Pb2ScBiO6 [No. 225] / HSE06 / calculated band gap Eg: 3.58 eV
BaAgAlF6 [No. 149], 1.5 GPa / LDA / calculated band gap Eg: 2.80 eV
ordered PbSe0.5Te0.5, 2D form, keeping the Sn2SeTe lattice / LDA / calculated band gap Eg: 0.56 eV
tantalum pentoxide [No. 12] / HSE06 / calculated band gap Eg: 4.73 eV; vs lab value: Ta2O5 (phase not stated): band gap 4.0 eV
ordered Sn0.5Ge0.5Pb2 [No. 164], 2 GPa / HSE06 / calculated band gap Eg: 0.00 eV
Ca2NbN3 [No. 15], -2% biaxial strain parallel to (010) / B1WC / calculated band gap Eg: 3.26 eV
ordered Mg2Hf0.5Ti0.5O4 [No. 2] / mBJ / calculated band gap Eg: 4.05 eV
ordered Sn0.2Ge0.8S0.6Te0.4 [No. 107] / HSE06 / calculated band gap Eg: 0.38 eV
Al3SbSeS2 [No. 8], keeping the Al3AsSeS2 lattice / rev-vdW-DF2 / calculated band gap Eg: 0.00 eV
PbCuPt2O6 [Cmmm], on the lattice of PbPdPt2O6 / PBEsol+DMFT / calculated band gap Eg: 0.28 eV
hexagonal strontium nickelate [No. 194] / HSE06 / calculated band gap Eg: 3.02 eV
Ga2Se2Te [No. 109], +0.75% biaxial strain parallel to (001) / GW (G₀W₀@HSE06) / calculated band gap Eg: 3.22 eV